DFT results

According to HSE06 with spin–orbit coupling, BaHfS3 (Pnma) has an intrinsic carrier concentration ni at T = 900 K of 7e+14 per cm³. At the HSE06 with spin–orbit coupling level, AuI (P42/ncm, No. 138) shows an intrinsic carrier concentration ni at T = 900 K of 5.1e+14 per cm³. According to HSE06 with spin–orbit coupling, WMoS4 (P-6m2) has an intrinsic carrier concentration ni at T = 600 K of 1.9e+14 per cm³. At the r2SCAN with spin–orbit coupling level, ZnSe (R3m, No. 160) shows an intrinsic carrier concentration ni at T = 900 K of 3.1e+14 per cm³. According to HSE06 with spin–orbit coupling, CuNb13O33 (C2/m, No. 12) has an intrinsic carrier concentration ni at T = 900 K of 1.2e+15 per cm³. At the r2SCAN with spin–orbit coupling level, Ba2Ca2As2O (I4/mmm, No. 139) (remark: The undoped crystal's own electrons and holes change the coefficient by 10 μV/K or more up to 10¹⁸ per cm³ at 900 K, and the second set's often at heavier doping and lower temperature too. Those values hang on the gap, and on giving electrons and holes the same relaxation time. r2SCAN usually makes a gap too narrow. HSE06 gives these bands a gap of 0.97 eV) shows an intrinsic carrier concentration ni at T = 300 K of 8.6e+12 per cm³. At the HSE06 with spin–orbit coupling level, Ge4SiS6 (Cc, No. 9) shows an intrinsic carrier concentration ni at T = 900 K of 4.6e+14 per cm³. According to r2SCAN with spin–orbit coupling, Pb9TiO11 (P4, No. 75) has an intrinsic carrier concentration ni at T = 900 K of 1e+15 per cm³. At the r2SCAN with spin–orbit coupling level, Ca2CdAs2 (Cmc21) shows an intrinsic carrier concentration ni at T = 600 K of 5.7e+13 per cm³. According to r2SCAN with spin–orbit coupling, ordered BeTe0.75Se0.25 (P-4m2, No. 115) has an intrinsic carrier concentration ni at T = 900 K of 1.3e+14 per cm³. At the r2SCAN with spin–orbit coupling level, Ti3O3N2 (Cm) shows an intrinsic carrier concentration ni at T = 900 K of 2.2e+15 per cm³. At the r2SCAN with spin–orbit coupling level, Ga2AlSb3 (I-4m2) (remark: The undoped crystal's own electrons and holes change the coefficient by 10 μV/K or more up to 10¹⁹ per cm³ at 900 K, and the second set's often at heavier doping and lower temperature too. Those values hang on the gap, and on giving electrons and holes the same relaxation time. r2SCAN usually makes a gap too narrow. HSE06 gives these bands a gap of 0.96 eV) shows an intrinsic carrier concentration ni at T = 300 K of 1e+13 per cm³. According to r2SCAN with spin–orbit coupling, K4ZnAs2 (R-3m, No. 166) (remark: The undoped crystal's own electrons and holes change the coefficient by 10 μV/K or more up to 10¹⁸ per cm³ at 900 K, and the second set's often at heavier doping and lower temperature too. Those values hang on the gap, and on giving electrons and holes the same relaxation time. r2SCAN usually makes a gap too narrow. HSE06 gives these bands a gap of 1.41 eV) has an intrinsic carrier concentration ni at T = 600 K of 1.8e+15 per cm³. At the r2SCAN with spin–orbit coupling level, Zn2InGaO5 (P63/mmc, No. 194) shows an intrinsic carrier concentration ni at T = 900 K of 1.4e+15 per cm³. According to HSE06 with spin–orbit coupling, AgNbTeO6 (P-31c, No. 163) has an intrinsic carrier concentration ni at T = 900 K of 1.5e+15 per cm³. At the HSE06 with spin–orbit coupling level, Ba4BiAsO (I4mm) shows an intrinsic carrier concentration ni at T = 300 K of 6e+12 per cm³.